| Crystal | System | Theory | Remark | Result |
|---|---|---|---|---|
| amorphous multicomponent oxide with In, Ga and Zn cations in a mole ratio of 1:3:2 | O atom (of a hydroxyl; neighbours Ga at 1.91 Å (which has 5 O), Zn at 2.38 Å (5 O), In at 2.44 Å (4 O); H at 0.988 Å; 0.99 Å from the defect) at interstitial H (charge -1; as a hydroxyl; nearest metals Ga at 2.4 Å, Ga at 2.5 Å, Zn at 2.6 Å, Zn at 2.7 Å and In at 2.8 Å) | LAK on r²SCAN geometries | such values missed their lab check; a learned potential made the glass; metals trap two of the electrons, and in HSE06 such forms are almost never as stable as charge +1; the sign means little, as η is near 1 | quadrupole coupling C_Q of ¹⁷O -4.74 MHz; field-gradient asymmetry η 0.89 |
| amorphous multicomponent oxide with In, Ga and Zn cations in a mole ratio of 2:3:1 | O atom (bonded to 2 Ga and 2 Zn; 3.15 Å from the defect) at an O vacancy (charge +2; the missing O was bonded to 1 In and 2 Ga; nearest metals Ga at 2.2 Å, In at 2.3 Å, Ga at 2.4 Å, Ga at 3.4 Å and Zn at 3.5 Å) | r2SCAN | such values missed their lab check; a learned potential made the glass | quadrupole coupling C_Q of ¹⁷O 2.36 MHz; field-gradient asymmetry η 0.77 |
| a-InGaZnO4 (cooling rate 3 K/ps) | O atom (bonded to 1 In, 1 Ga and 1 Zn; 3.20 Å from the defect) at interstitial H (charge +1; as a hydroxyl; nearest metals Ga at 2.3 Å, Ga at 2.6 Å, In at 2.8 Å, In at 3.1 Å and In at 3.1 Å) | LAK on r²SCAN geometries | such values missed their lab check; a learned potential made the glass | quadrupole coupling C_Q of ¹⁷O 4.15 MHz |
| a-In-Zn-O (cation ratio In:Zn = 5:1) | O atom (neighbours In at 2.14 Å (which has 6 O), In at 2.21 Å (5 O), In at 2.27 Å (5 O), In at 2.36 Å (5 O); 1.92 Å from the defect) at an O vacancy (charge +2; the missing O was bonded to 2 In and 1 Zn; nearest metals In at 1.9 Å, Zn at 2.0 Å, In at 2.2 Å, In at 3.0 Å and In at 3.2 Å) | HSE06 on r²SCAN geometries | such values missed their lab check; a learned potential made the glass; the structure isn't a minimum in HSE06 | quadrupole coupling C_Q of ¹⁷O -1.77 MHz; field-gradient asymmetry η 0.27 |